Relaxed structures from a DFT study of the aqueous cleavage of the Si-Ge bond of Si(GeH3)3-GeH3 (a cluster model of SiGe) by water (helped by NH3); 3 further explicit waters

They can include metastable forms and fragments. Learned potentials proposed many of the starting structures.

The reactants' complex (4 Ge, 23 H, 1 N, 4 O and 1 Si atoms, singlet), relaxed in B3LYP-D4 in a continuum of water:
33
pbc="F F F"
Ge -1.153 -1.366 -2.663
Si -1.896 -0.226 -0.694
Ge -4.182 0.408 -1
Ge -1.749 -1.687 1.192
Ge -0.614 1.754 -0.309
O 2.328 0.236 -2.372
N 0.768 0.849 3.187
O 3.77 1.697 -0.39
O 2.108 -1.597 -0.348
O 2.885 0.031 1.706
H 0.061 -2.271 -2.378
H -2.287 -2.256 -3.219
H -0.758 -0.356 -3.762
H -4.336 1.347 -2.216
H -5.067 -0.834 -1.241
H -4.72 1.147 0.245
H -2.068 -0.93 2.499
H -0.33 -2.282 1.33
H -2.744 -2.861 1.06
H -1.266 2.595 0.811
H -0.568 2.616 -1.589
H 0.829 1.434 0.11
H 2.156 -0.46 -1.69
H 1.458 0.623 -2.556
H 0.495 1.802 2.934
H -0.052 0.26 3.02
H 0.929 0.848 4.197
H 3.286 1.283 -1.137
H 3.489 1.167 0.387
H 2.363 -1.056 0.442
H 1.214 -1.918 -0.156
H 2.107 0.335 2.286
H 3.545 -0.334 2.315

The products' complex (4 Ge, 23 H, 1 N, 4 O and 1 Si atoms, singlet), relaxed in B3LYP-D4 in a continuum of water:
33
pbc="F F F"
Ge 1.378 -2.585 -0.058
Si 0.968 -0.493 -1.179
Ge 2.808 0.969 -0.664
Ge 1.1 -0.959 -3.537
Ge 0.231 -0.511 3.395
O -0.457 0.172 -0.791
N -0.771 2.313 0.742
O -2.047 1.052 -2.747
O -2.349 -1.033 0.588
O -3.034 1.165 2.063
H 0.09 -3.439 0.038
H 1.914 -2.424 1.384
H 2.423 -3.432 -0.826
H 4.17 0.329 -1.025
H 2.718 2.304 -1.444
H 2.867 1.339 0.838
H 0.819 0.305 -4.388
H 0.069 -2.026 -3.982
H 2.495 -1.483 -3.953
H 0.717 0.182 2.118
H -0.601 -1.752 3.031
H -0.633 0.462 4.217
H 0.024 2.466 1.369
H -1.914 -1.658 1.187
H -1.617 2.075 1.302
H -0.94 3.165 0.199
H -0.574 1.479 0.09
H -1.494 1.061 -3.542
H -1.44 0.718 -2.027
H -2.867 0.33 1.551
H -1.601 -0.626 0.053
H 1.446 -0.946 4.235
H -3.9 1.477 1.762

An intermediate (4 Ge, 23 H, 1 N, 4 O and 1 Si atoms, singlet), relaxed in B3LYP-D4 in a continuum of water:
33
pbc="F F F"
Ge -2.46 -2.362 -1.901
Si -1.278 -0.304 -0.631
Ge -1.345 0.828 -2.742
Ge -3.211 -0.278 0.786
Ge 0.528 -1.816 -0.193
O 2.802 0.065 3.183
N 2.032 1.742 -0.834
O 0.133 0.39 2.824
O -0.407 1.067 0.266
O 4.049 1.14 1.014
H -2.682 -3.695 -1.088
H -1.746 -2.932 -3.185
H -3.913 -2.128 -2.463
H -2.777 0.887 -3.327
H -0.478 0.09 -3.792
H -0.821 2.29 -2.693
H -4.517 -0.125 -0.032
H -3.342 -1.609 1.567
H -3.214 0.858 1.845
H 0.075 -2.951 0.757
H 0.994 -2.503 -1.499
H 1.787 -1.175 0.446
H 4.552 1.903 1.336
H 2.946 -0.892 3.218
H 1.097 1.51 -0.398
H 2.049 2.728 -1.111
H 2.166 1.163 -1.669
H -0.074 0.679 1.894
H -0.269 1.06 3.396
H 1.823 0.174 3.061
H -0.919 1.891 0.297
H 3.617 0.754 1.821
H 2.804 1.552 -0.148

An intermediate (4 Ge, 23 H, 1 N, 4 O and 1 Si atoms, singlet), relaxed in B3LYP-D4 in a continuum of water:
33
pbc="F F F"
Ge -1.635 0.864 -2.875
Si -0.188 -0.775 -1.889
Ge 1.947 -0.755 -2.978
Ge -1.182 -2.945 -1.991
Ge 1.865 2.085 0.51
O -1.001 2.1 2.785
N 0.865 0.137 3.573
O 0.344 -2.082 1.907
O -0.021 -0.435 -0.249
O -2.325 0.438 1.037
H -2.968 0.952 -2.097
H -1.959 0.515 -4.344
H -0.984 2.265 -2.85
H 2.974 -1.598 -2.192
H 1.815 -1.357 -4.394
H 2.508 0.675 -3.122
H -2.528 -2.965 -1.234
H -0.259 -4.006 -1.355
H -1.447 -3.349 -3.456
H 1.072 3.327 1.143
H 2.861 1.919 1.75
H 2.854 2.974 -0.369
H -0.422 2.649 2.226
H -1.534 1.569 2.142
H 0.156 0.879 3.344
H 0.662 -0.725 3.012
H 1.798 0.487 3.329
H 0.185 -1.571 1.077
H -0.504 -2.508 2.104
H 0.593 0.355 -0.027
H 0.837 -0.08 4.575
H -1.534 0.089 0.565
H -2.846 0.873 0.344
